First-principles data

Task: estimate the DFT-r2SCAN result for SnFeW$_{2}$ (P2/m, #10) (remark: the magnetic order is undecided).
Answer: net magnetic moment μ 0.60 μ_B/atom

Q: What does DFT-r2SCAN give for Ir$_{2}$SiO$_{7}$ (P2$_{1}$, #4)?
A: The net magnetic moment μ is 0.00 μ_B/atom.

Task: estimate the DFT-r2SCAN result for CoMnSi$_{4}$ (P4/mmm, #123).
Answer: net magnetic moment μ 0.00 μ_B/atom

Task: estimate the r2SCAN+rVV10 result for NbGdSiN$_{4}$ (P2$_{1}$/c, #14) (remark: the magnetic order is undecided).
Answer: net magnetic moment μ 1.00 μ_B/atom

Q: What does DFT-r2SCAN give for CoVSb (F$\bar{4}$3m, #216)?
A: The net magnetic moment μ is 0.33 μ_B/atom.
In experiments on CoVSb (F-43m), the saturation moment per atom is 0.06 μB (C1b, annealed at 850 C, weak itinerant ferromagnet, static magnetization).

Task: estimate the DFT-r2SCAN result for Ca5CAs2 (Pbam).
Answer: net magnetic moment μ 0.00 μ_B/atom

Task: estimate the DFT-r2SCAN result for Al$_{8}$Rh$_{9}$Ni$_{3}$Co$_{4}$ (Pmma, #51) (remark: the magnetic order is undecided).
Answer: net magnetic moment μ 0.43 μ_B/atom

Task: estimate the DFT-r2SCAN result for In$_{3}$CaGe$_{4}$ (P2/c, #13).
Answer: net magnetic moment μ 0.00 μ_B/atom

Q: What does r2SCAN+U give for TiCuO$_{3}$ (Cc, #9)?
A: The net magnetic moment μ is 0.00 μ_B/atom.

Task: estimate the r2SCAN+rVV10 result for WPtSe$_{3}$ (P3, #143).
Answer: net magnetic moment μ 0.00 μ_B/atom

Q: What does DFT-r2SCAN give for Li$_{5}$N (C2/c, #15)?
A: The net magnetic moment μ is 0.00 μ_B/atom.

Q: What does DFT-PBEsol give for Ti$_{3}$BO (Cmcm, #63)?
A: The net magnetic moment μ is 0.00 μ_B/atom.